First-principles data

amorphous InGaZnO4 of low density (5.53 g/cm³), O atom (bonded to 2 Ga and 2 Zn; to 2 Ga and 1 Zn without the defect; 3.32 Å from the defect) at interstitial H (charge -1; as H on metal; nearest metals Zn at 1.6 Å, Ga at 2.0 Å, Zn at 3.0 Å, Zn at 3.1 Å and In at 3.2 Å) | r2SCAN meta-GGA (remark: not checked against measurements; a learned potential made the glass; usually not the lowest form at this charge; without the cell's charged background, about 0.2 eV higher per unit of positive charge; with the core hole its sign may differ) | initial-state O 1s core-level shift (CLS) from the mean O binding energy in the defect-free film: -0.04 eV | initial-state O 1s core-level binding energy shift relative to the same atom in the defect-free structure: 0.17 eV
solid Cr(CH2SiMe3)4 (CH2SiMe3 has SMILES C[Si](C)(C)[CH2-]), molecular crystal, space group C2/c, 2 formula units per primitive cell, an ordered model of a disordered crystal | rev-vdW-DF2 | mean r(Cr–C): 1.990 Å | closest intermolecular C···H contact: 2.69 Å | minimum intermolecular H–H distance: 2.25 Å | closest intermolecular Si···H contact: 3.37 Å
the gas-phase ion-pair formation e⁻ + BHCl2 → BHCl⁺ + Cl⁻ + e⁻ | ωB97M-V//ωB97X-D3(BJ) (remark: not checked against measurements) | 0 K thermochemical threshold energy: 9.14 eV
α-AlF3(01-12) at its fivefold site, ligand transfer F* + GaCl3 → Cl* + GaFCl2, which hands Cl to a top Al atom (originally bonded to 5 F), 1.92 nm² cell | ωB97M-V//r2SCAN+rVV10 (remark: r2SCAN+rVV10 missed its lab check on barriers; no saddle was found; the ligand ends on another atom) | E(TS) − E(adsorbed state): 2.48 eV
gas-phase reaction TeH(OH) → Te + H2O | transition-state theory on PBE0-D3(BJ) (remark: not checked against measurements; the products need a change of spin) | log10 k∞ (s⁻¹) at 200 °C: -5.5 | log10 k∞ (s⁻¹) at 300 °C: -2.2 | log10 k∞ (s⁻¹) at 400 °C: 0.1
ZnO (wurtzite), Ca content 4.17% of cation sites, cell relaxed to zero stress, single Zn46Ca2O48 SQS, all units switched together via the layered hexagonal phase | r2SCAN meta-GGA (remark: not checked against measurements) | barrier height for polarization switching: 111.5 meV per formula unit | E_reversed − E_initial (dopants fixed in place): 0.0 meV per formula unit | Ps = ΔP/2 along the c axis: 83.0 μC/cm²
amorphous In-Ga oxide (In:Ga = 1:1), In atom (bonded to 5 O at 2.02 to 2.30 Å), defect-free, quenched sample 3 | HSE06 on r2SCAN geometries (remark: such values missed their lab check, which had only other elements; a learned potential made the glass; the sign means little, as η is near 1) | C_Q (e²qQ/h) of ¹¹⁵In: -196 MHz
Cu2O(100) with 5.6 bridging OH/nm² (model of native copper oxide), reaction C4H9S* → C4H8 + SH* at a full inhibitor layer of butanethiol (bound by BuSH + OH* → C4H9S* + H2O; 5.6 per nm²), cell footprint 1.43 nm² | transition-state theory on rev-vdW-DF2//r2SCAN+rVV10 (remark: r2SCAN+rVV10 missed its lab check on layers' densities and losses) | Arrhenius activation energy in the forward direction at 250 °C: 2.32 eV | lg(k_forward/s⁻¹) at 250 °C: -9.3 | log10 of the reverse rate constant in s⁻¹ at 250 °C: -4.3 | Ea,des of the gaseous product at 250 °C (Arrhenius): 0.33 eV | log10 of the rate coefficient for desorption of the gaseous product in s⁻¹ at 250 °C: 12.6
gas-phase DEA reaction AlI2 + e⁻ → AlI + I⁻ | ωB97M-V//ωB97X-D3(BJ) (remark: not checked against measurements) | 0 K thermochemical threshold energy: -1.48 eV
slab model of the orthorhombic Pca21 Hf0.5Zr0.5O2 (010) surface (free-standing, 6 cation layers), clean slab, biaxial strain of +1.5%, polar axis along c, alternating Hf/Zr layers | r2SCAN+rVV10 (remark: not checked against measurements; it may have no barrier to the lower form; only metastable) | mean nearest-neighbor cation–anion distance in cation layer 1 from the surface (two-face average): 2.080 Å | mean nearest-neighbor cation–anion distance in cation layer 2 from the surface (two-face average): 2.148 Å | mean nearest-neighbor cation–anion distance in cation layer 3 from the surface (two-face average): 2.155 Å
the gas-phase reaction ReCp(C2H4)(CO)2 → ReCp(CO)2 + C2H4 | CCSD(T)//PBE0-D3(BJ) (remark: not checked against measurements) | ΔH_diss(298 K) of the bond: 216.7 kJ mol⁻¹
GaN(0001), with NH2 on three in four of the top Ga atoms and NH3 on the rest, band of the umbrella of NH3 bonded to Ga (3 modes per cell), 1.0 nm² cell | DFT (PBEsol) (remark: not checked against measurements; the slab has an unscreened polarization field) | out-of-plane IR intensity per cell: 95 km/mol